First-principles data

HSE06 run on monoclinic Ca3V2O8 (tricalcium divanadate) (C2/m) finished: net spin moment = 0.00 μ_B/atom
rev-vdW-DF2 run on hexagonal AlNb3C2 (P63/mmc) finished: net spin moment = 0.00 μ_B/atom
r2SCAN run on Mg2MnF6 (P-31m) finished: net spin moment = 0.00 μ_B/atom
r2SCANh run on Ba2LuSbO6 (Fm-3m) finished: net spin moment = 0.00 μ_B/atom
r2SCAN run on tetragonal CuCoFe2 (I4/mmm) finished: net spin moment = 1.84 μ_B/atom
r2SCAN+rVV10 run on tetragonal Sc4GeTe4 (P41) finished: net spin moment = 0.00 μ_B/atom
r2SCAN run on LiBaBO3 (P21/c) finished: net spin moment = 0.00 μ_B/atom
r2SCAN run on hexagonal RuTc (P-6m2) finished: net spin moment = 0.00 μ_B/atom
r2SCAN run on tetragonal W8Ti (I4/mmm) finished: net spin moment = 0.00 μ_B/atom
r2SCAN+rVV10 run on monoclinic RuCa2Ge2 (C2/m) finished: net spin moment = 0.00 μ_B/atom
HSEsol run on monoclinic CdCu2GeTe2S2 (C2) finished: net spin moment = 0.00 μ_B/atom
r2SCAN+rVV10 run on monoclinic HgAg2SiTe2Se2 (C2) finished: net spin moment = 0.00 μ_B/atom
r2SCAN run on NdCrB4 (Pbam) (remark: 4f moments left out) finished: net spin moment = 0.00 μ_B/atom
r2SCAN run on Zn4Ga2O7 (P63/mmc) finished: net spin moment = 0.00 μ_B/atom
HSE06 run on Li5BiS4 (P2/m) finished: net spin moment = 0.00 μ_B/atom
r2SCAN run on tetragonal Fe4Ge (I4/m) finished: net spin moment = 2.06 μ_B/atom
r2SCAN run on Ca3ZnO (Pm-3m) finished: net spin moment = 0.00 μ_B/atom
r2SCAN run on rhombohedral Ca2PCl (R-3m) finished: net spin moment = 0.00 μ_B/atom
r2SCAN run on orthorhombic AuPdCa4 (Pmn21) finished: net spin moment = 0.00 μ_B/atom
r2SCAN run on orthorhombic SnAu2Sr2 (Immm) finished: net spin moment = 0.00 μ_B/atom
r2SCAN+rVV10 run on TlSe-type thallium monosulfide finished: net spin moment = 0.00 μ_B/atom
r2SCAN+rVV10 run on monoclinic BiY3S6 (P21/m) finished: net spin moment = 0.00 μ_B/atom
r2SCAN+U run on Fe2Ti2O7 (P-1) finished: net spin moment = 0.00 μ_B/atom
r2SCAN run on tetragonal CuCo4Ti3 (P4/mmm) (remark: the magnetic order is undecided) finished: net spin moment = 0.20 μ_B/atom
r2SCAN run on orthorhombic YLi5S4 (Immm) finished: net spin moment = 0.00 μ_B/atom
r2SCAN run on Mg2PtSi2 (C2/m) finished: net spin moment = 0.00 μ_B/atom
r2SCAN+rVV10 run on cubic Bi5Se8 (F-43m) finished: net spin moment = 0.00 μ_B/atom
r2SCAN+rVV10 run on monoclinic CaAl2O4 (calcium monoaluminate) (P21/m) finished: net spin moment = 0.00 μ_B/atom
r2SCAN run on orthorhombic TaThN3 (Pnma) finished: net spin moment = 0.00 μ_B/atom
r2SCAN+rVV10 run on SrPt5 (P6/mmm) finished: net spin moment = 0.00 μ_B/atom
r2SCAN+rVV10 run on monoclinic Rh2Ba8H (C2/m) finished: net spin moment = 0.00 μ_B/atom
r2SCAN+rVV10 run on trigonal GaGeSb (P-3m1) finished: net spin moment = 0.00 μ_B/atom